When the reaction [C5H9O2]* + Hf(NMe2)4 → NMe2* + [C5H9O2]Hf(NMe2)3* (Hf(NMe2)4 = tetrakis(dimethylamido)hafnium) at a full inhibitor layer of pivalic acid (bound by tBuCOOH → C5H9O2* + ½ H2; 3.8 per nm²), less one molecule per cell, on clean Ru(0001) surface (1.57 nm² cell) is calculated with optB88-vdW//r2SCAN+rVV10 (remark: not checked against measurements), the ETS relative to the separated reactants is 0.97 eV and the surface reaction barrier starting from the adsorbed state is 2.24 eV.
When a C atom (bonded to N and 2 C; C-N 1.35 Å, C-C 1.39 to 1.41 Å) of intact adsorbed benzotriazole on Ir(111) slab with a p(2×2) array of O adatoms in threefold fcc positions (¼ monolayer) (coverage 0.98 per nm²) is calculated with PBEsol ΔSCF on r2SCAN+rVV10 geometries (remark: not checked against measurements), the core-level C 1s binding-energy shift (relative to C bonded to N and 2 C in gaseous benzotriazole, 1.36, 1.39 and 1.41 Å from its heavy neighbours, after adding the adsorbate-free surface's work function) is -0.30 eV.
When the aqueous cleavage of the Zn-O bond of Zn(OH)(H2O)2-OSn(OH)3 (a cluster model of an oxide of In, Ga, Zn or Sn, such as IGZO or ITO) by water (3 further explicit waters, in pure water, hydrolysis) is calculated with ωB97M-V/SMD//B3LYP-D4 (remark: this method missed its lab check; includes the metal's uptake of water; the metal may hold too few waters; forms with a further bridge, which can be much lower, were left out), the electronic energy of the pre-reaction complex with respect to the separated reactants is -130.3 kJ/mol, the relative electronic energy of the Zn–O cleavage transition state (separated reactants as zero) is -110.3 kJ/mol and the electronic energy of the post-reaction complex with respect to the separated reactants is -122.0 kJ/mol.
We ran vdW-DF2 on NH on the bare TiN(100) surface (coverage 0.86 per nm², intact) (remark: a bond of the surface opens) and found that its d_min(N_ads-Ti_surf) is 1.73 angstrom.
When SiI2CH3* → CH3* + SiI2* on the Si-terminated (10-11) surface of hexagonal MoSi2 is calculated with harmonic transition-state theory on RPBE//rev-vdW-DF2 (remark: the surface itself rearranges), the 200 °C forward rate constant, log10(k/s⁻¹) is -2.8, the 300 °C forward rate constant, log10(k/s⁻¹) is 0.0, the 400 °C forward rate constant, log10(k/s⁻¹) is 2.0 and the log10 of the site-normalized backward rate constant in s⁻¹ at unit coverages, 300 °C is -4.1.
We ran ωB97M-V//ωB97X-D3(BJ) on the gas-phase dissociative electron attachment e⁻ + Y(OH)3 → Y(OH)2 + OH⁻ (remark: not checked against measurements) and found that its minimum energy thermochemically required for the reaction at 0 K is 3.65 eV.
When rutile TiO2 with 1 Mg for Ti and 1 O vacancy in 8 formula units (lowest arrangement found, (110) film clamped to the lattice of SnO2, space group P1, the ideal rutile cell's axes a ≤ b, single domain at 0 K and fixed strain) is calculated with r2SCAN+rVV10 with PBEsol's Born charges and ε∞ (remark: this method missed its lab check; for one orientation of the dopants; the cell is polar, so this may be a frozen ferroelectric's response; r2SCAN+rVV10 missed a lab check of how strain shifts anatase's soft mode; undoped rutile TiO2 comes out much too soft), the electric-field-induced polarisation at 1 MV/cm along the softer of the two film-normal directions is 2.81 μC cm⁻² and the dielectric energy storage density under 1 MV/cm perpendicular to the film for the softer field sign is 1.41 J/cm³.
When an isolated system of one neutral rubidium atom and one neutral yttrium atom (lowest electronic state found, classical scattering by the repulsive part of the potential, by centre-of-mass energy) is calculated with scalar-relativistic LDA (remark: not checked against measurements), the MTCS at 100 eV is 5.14 Å², the MTCS at 300 eV is 3.08 Å², the MTCS at 1000 eV is 1.58 Å² and the MTCS at 3000 eV is 0.828 Å².
When the reaction Al(CH3)* + H* → Al* + CH4* on Al/Ni-terminated NiAl(110) is calculated with harmonic transition-state theory on rev-vdW-DF2 (remark: this method missed its lab check on barriers), the lg(kf/s⁻¹) at 200 °C, site-normalised, unit coverages is -6.9, the lg(kf/s⁻¹) at 300 °C, site-normalised, unit coverages is -3.5, the lg(kf/s⁻¹) at 400 °C, site-normalised, unit coverages is -1.1 and the log10 of the site-normalized backward rate constant in s⁻¹ at unit coverages, 300 °C is 1.6.
We ran harmonic transition-state theory on RPBE//rev-vdW-DF2 on the surface reaction CH3CH* + O* ⟶ CH3C* + OH* on the Rh(111) slab (remark: only an estimate, as no saddle converged) and found that its lg(kf/s⁻¹) at 200 °C, site-normalised, unit coverages is 4.9, its lg(kf/s⁻¹) at 300 °C, site-normalised, unit coverages is 6.4, its lg(kf/s⁻¹) at 400 °C, site-normalised, unit coverages is 7.5 and its log10 of the site-normalized backward rate constant in s⁻¹ at unit coverages, 300 °C is 2.4.
When cleavage of the CO–F bond in gas-phase FCO is calculated with r2SCAN-D4//ωB97X-D3(BJ) (remark: not checked against measurements), the dissociation energy at 0 K is 1.94 eV.
We ran r2SCAN on Ta at the Σ9 symmetric tilt grain boundary with [1-10] tilt axis and (221) habit plane in fcc Cu (one solute atom per 0.77 nm²) (remark: this method missed its lab check) and found that its min E_seg vs. substitutional solute in bulk Cu (E_seg < 0: segregation favored) is -0.31 eV.
We ran DD-r2SCAN on Al on Si's site next to interstitial H in 4H-SiC [P63mc] (in its lowest form at each charge) (remark: the pair may not be bound; not checked against measurements) and found that its defect relaxation volume in charge state -2 at EF = E_VBM is 6.7 Å^3, its relaxation volume for q = -2, EF at the CBM is 5.8 Å^3, its slope of defect formation energy vs. (001) biaxial tensile strain, charge state -2, Fermi level at VBM is -92 meV/%, its strain sensitivity of the defect formation energy under [100] uniaxial tensile stress, signed minimum over orientations (q = -2, Fermi level at VBM) is -42 meV/% and its formation energy change per unit tensile strain under [100] uniaxial stress, highest value over orientations, q = -2, EF at the valence band maximum is -34 meV/%.
We ran ωB97X-D3(BJ) on gaseous OsO2(NH2O)(OH) and found that its electric dipole magnitude is 3.96 D.
When the reaction MnOF(g) + e⁻ → MnF⁻(g) + O(g) is calculated with ωB97M-V//ωB97X-D3(BJ) (remark: not checked against measurements; spin-contaminated), the minimum energy thermochemically required for the reaction at 0 K is 2.70 eV.
We ran r2SCAN on O interstitial in amorphous In-Zn-O (In:Zn = 1:5) (charge -2, as an oxide ion, with O bonded to Zn at 1.93 Å, Zn at 1.93 Å, Zn at 2.03 Å, In at 2.17 Å) (remark: a learned potential made the glass) and found that its largest harmonic vibrational wavenumber with only the defect atoms free to move is 559 cm^-1 and its QTAIM charge of that O atom is -1.27 e.
We ran ωB97M-V//ωB97X-D3(BJ) on the gas-phase dissociation TaCl5(py)⁺ → TaCl5⁺ + pyridine (py: pyridine) (remark: not checked against measurements) and found that its E_diss at 0 K is 2.12 eV.
We ran r2SCAN on substitutional platinum on the titanium site in orthorhombic titanium monosilicide (TiSi) [Pnma] (remark: not checked against measurements) and found that its ΔEf relative to the most stable Pt site (Ti-rich limit set by E_f = 0 for a native defect) is 4.37 eV, its ΔEf relative to the most stable Pt site (Si-rich limit set by E_f = 0 for a native defect) is 0.00 eV and its ΔEf relative to the most stable Pt site (midpoint chemical potentials) is 0.86 eV.
We ran r2SCAN on r2SCAN+rVV10 geometries on a C atom (bonded to 3 H and C; 2.3 Å above the adsorbate-free surface's top heavy atom) of intact adsorbed AlEt3 on pristine (-111) facet of m-HfO2 (coverage 0.76 per nm²) and found that its atoms-in-molecules (AIM) charge on C in the ground state is 0.04 e, its Bader charge of C with the core hole (hole charge included) is -1.07 e and its gain in QTAIM electron population of the adsorbate due to the core hole (exaggerates the charge transfer) is 0.09.
We ran r2SCAN on the recoil ejection of F from the surface of initially clean Si(100)-p(2×2) (asymmetric dimers) with 13.5 F/nm² added (kick along the outward normal to the F atom, which has 1 F-Si bond to the surface and is outermost, 1.18 nm² cell at 0 K) (remark: this method missed its lab check on differences between elements' cohesive energies) and found that its energy to remove a neutral F atom to infinity without relaxation is 5.76 eV.
We ran r2SCAN with HSE06 band edges on interstitial arsenic in ceria (ceric oxide) [Fm-3m] (in the growth that favours it most, with chemical potentials relative to the elements of 0 eV for As) (remark: a lower state may be missing; not checked against measurements) and found that its formation energy at the VBM for charge state +3 is -3.05 eV and its formation energy for EF in the middle of the band gap is 2.39 eV.
We ran r2SCAN on an O atom (bonded to 1 Ga and 3 Zn at 1.89 to 2.05 Å) in amorphous Ga-Zn oxide (Ga:Zn = 1:1) (defect-free, quenched sample 1) (remark: such values missed their lab check; a learned potential made the glass) and found that its ¹⁷O NMR quadrupolar coupling parameter C_Q is 2.49 MHz and its ηQ is 0.25.
We ran PBEsol on HSE06 geometries on the model's 2 Zr atoms bonded to eight O in the amorphous Hf0.5Zr0.5O2 in a stack of amorphous Hf0.5Zr0.5O2 on amorphous SiO2 (remark: atoms' shifts narrowly missed their lab check; one small model of the interface) and found that its mean initial-state Zr 3d binding energy shift relative to the average in the amorphous Hf0.5Zr0.5O2 interior is 0.50 eV, its lower end of the range of initial-state Zr 3d binding energy shifts from the average line inside the amorphous Hf0.5Zr0.5O2 is 0.37 eV and its max. initial-state Zr 3d BE shift (vs. mean BE inside the a-Hf0.5Zr0.5O2) is 0.64 eV.
When an O atom (of a hydroxyl; neighbours In at 2.20 Å (which has 5 O), In at 2.21 Å (5 O), In at 2.62 Å (6 O); H at 0.995 Å; 1.0 Å from the defect) at interstitial H (charge +1; as a hydroxyl; nearest metals In at 2.6 Å, In at 2.7 Å, In at 2.8 Å, In at 2.9 Å and In at 3.1 Å) in a-In2O3 is calculated with LAK ΔSCF on r2SCAN geometries (remark: a learned potential made the glass; without the cell's charged background, about 0.2 eV higher per unit of positive charge), the core-electron binding energy shift ΔCEBE of O 1s from the O mean in the defect-free film is 1.65 eV.